First-principles data

Formula	Case	Method	Remark	Result
Ca/Ta co-substituted Pca2₁ HfO2 (Ca on 6.25% of cation sites, Ta on 12.5% of cation sites)	stress-free, one quasi-random Hf26Ta4Ca2O64 cell, lowest unconstrained path found for polarization reversal in 32 formula units	r2SCAN+rVV10	not checked against measurements	energy barrier for polarization reversal 48.2 meV per formula unit
polar o-HfO2 with 6.25% of the cations replaced by Gd and 1.56% of the O sites left vacant as compensation	(111) film at +3% biaxial strain, one quasi-random Hf30Gd2O63 cell, uniform polarization reversal through the tetragonal structure	DFT-PBEsol	not checked against measurements; the tetragonal structure is no minimum here, so the path may pass by others	energy barrier for polarization reversal 31.4 meV per formula unit; ΔE between final and initial polarization states, E_final − E_initial, with dopants kept on their original sites 14.9 meV per formula unit; ferroelectric polarization P_s along c, half of the total reversal 2P_s 39.0 μC/cm²
Ce-doped polar orthorhombic HfO2 (Pca2₁) with Ce on 6.25% of cation sites	(001) film at +3% biaxial strain, one quasi-random Hf30Ce2O64 cell, lowest unconstrained path found for polarization reversal in 32 formula units	DFT-r2SCAN	not checked against measurements; the path passes a structure below both polar states; its saddle is one of uniform reversal	energy barrier for polarization reversal 0.7 meV per formula unit
polar orthorhombic Hf0.5Zr0.5O2 (Pca2₁) with C on 1.56% of anion sites, charge-compensated by vacancies on 1.56% of O sites	stress-free, one quasi-random Hf16Zr16CO62 cell, uniform polarization reversal through the tetragonal structure	DFT-PBEsol	not checked against measurements	energy barrier for polarization reversal 32.9 meV per formula unit; ΔE between final and initial polarization states, E_final − E_initial, with dopants kept on their original sites -0.8 meV per formula unit; ferroelectric polarization P_s along c, half of the total reversal 2P_s 47.6 μC/cm²
ferroelectric orthorhombic (Pca2_1) HfO2 with 3.12% uncompensated oxygen vacancies (per O site)	(001) film at -2% biaxial strain, Hf32O62 cell, uniform polarization reversal with oxygen crossing the cation planes, through Pbcm	HSE06 on r2SCAN+rVV10 geometries	not checked against measurements	energy barrier for polarization reversal 157.8 meV per formula unit
Hf,C-codoped wurtzite Al0.67Sc0.33N with 8.33% of the cation sites occupied by Hf and 8.33% of the anion sites by C	stress-free, one quasi-random Al28Sc16Hf4C4N44 cell, uniform polarization reversal through the layered hexagonal structure	DFT-PBEsol	not checked against measurements	energy barrier for polarization reversal 40.3 meV per formula unit; ΔE between final and initial polarization states, E_final − E_initial, with dopants kept on their original sites 13.5 meV per formula unit; ferroelectric polarization P_s along c, half of the total reversal 2P_s 87.2 μC/cm²
Sr-Si co-doped wurtzite AlN with 12.5% Sr and 12.5% Si on the cation sites	stress-free, one quasi-random Al36Sr6Si6N48 cell, uniform polarization reversal through the layered hexagonal structure	DFT (LDA)	not checked against measurements	energy barrier for polarization reversal 296.8 meV per formula unit; ΔE between final and initial polarization states, E_final − E_initial, with dopants kept on their original sites -12.0 meV per formula unit; ferroelectric polarization P_s along c, half of the total reversal 2P_s 129.4 μC/cm²
Ba/Ta co-substituted Pca2₁ Hf0.5Zr0.5O2 (Ba on 3.12% of cation sites, Ta on 6.25% of cation sites)	stress-free, one quasi-random Zr15Hf14Ta2BaO64 cell, uniform polarization reversal with the polar and spacer layers swapping roles	DFT-r2SCAN	not checked against measurements	energy barrier for polarization reversal 51.4 meV per formula unit; ΔE between final and initial polarization states, E_final − E_initial, with dopants kept on their original sites -0.2 meV per formula unit; ferroelectric polarization P_s along c, half of the total reversal 2P_s 51.4 μC/cm²
polar o-HfO2 with 12.5% of the cations replaced by Ho and 3.12% of the O sites left vacant as compensation	stress-free, one quasi-random Hf28Ho4O62 cell, lowest unconstrained path found for polarization reversal in 32 formula units	HSE06 on r2SCAN+rVV10 geometries	not checked against measurements; its saddle is one of uniform reversal	energy barrier for polarization reversal 34.1 meV per formula unit
polar o-HfO2 with 6.25% of the cations replaced by La and 1.56% of the O sites left vacant as compensation	(111) film at -3% biaxial strain, one quasi-random Hf30La2O63 cell, lowest unconstrained path found for polarization reversal in 32 formula units	r2SCAN+rVV10	not checked against measurements	energy barrier for polarization reversal 22.2 meV per formula unit
As-doped wurtzite Al0.75Sc0.25N (8.33% anion substitution)	stress-free, one quasi-random Al36Sc12N44As4 cell, uniform polarization reversal through the layered hexagonal structure	DFT-r2SCAN	not checked against measurements	energy barrier for polarization reversal 242.9 meV per formula unit; ΔE between final and initial polarization states, E_final − E_initial, with dopants kept on their original sites 35.6 meV per formula unit; ferroelectric polarization P_s along c, half of the total reversal 2P_s 104.5 μC/cm²
wurtzite ZnS doped with 16.7% Mg on the cation sites	stress-free, one quasi-random Zn40Mg8S48 cell, uniform polarization reversal through the layered hexagonal structure	DFT (LDA)	not checked against measurements	energy barrier for polarization reversal 303.0 meV per formula unit; ΔE between final and initial polarization states, E_final − E_initial, with dopants kept on their original sites 0.1 meV per formula unit